Computed values

YTaO4 in Cmc21, +3% uniaxial strain along [001] by LDA => calculated band gap 3.47 eV; vs lab value: unstrained YTaO4 (phase not stated): optical gap = 5.1 eV (absorbance spectrum)
Ag4SeF2 in P2/m by HSE06 => calculated band gap 0.00 eV
TiPt2SSe5 in P3m1, (0001) biaxial strain, ε∥ = +3%, ε⊥ = 0 by HSE06+D3(BJ) (remark: doubtful) => calculated band gap 0.32 eV
cesium manganese bromide CsMnBr3 in P6_3/mmc, +2% (0001) biaxial strain by HISS (remark: not the ground state) => calculated band gap 4.46 eV
hafnium cobalt phosphide Hf4CoP in P4/mcc, fixed Nb4CoP cell by optB88-vdW => calculated band gap 0.00 eV
sodium aluminum selenide NaAlSe2 in I-42d by HSE06 => calculated band gap 3.72 eV
Zr6InBi in Pm-3 by HSE12s => calculated band gap 0.00 eV
Fe4CoNi15 in P4/mmm, at 6 GPa by HSE06 => calculated band gap 0.00 eV
Cd6TiO8 in Fm-3m by HSE06 => calculated band gap 1.63 eV
Ir3Co intermetallic in I4/mmm, uniaxially strained by +2% along [001], zero transverse strain by PBEsol => calculated band gap 0.00 eV
nickel boride Ni3B2 in P4/mbm, pressurized to 6 GPa by LDA (VWN) => calculated band gap 0.00 eV
yttrium copper oxide YCuO3 in Pm-3m by LDA (VWN) => calculated band gap 0.00 eV